HSE06 run on CsYHgBr6 [P312, no. 149] finished: calculated energy band gap = 3.37 eV
WC run on RbAu3Se2 [P-3m1, no. 164] finished: calculated energy band gap = 1.66 eV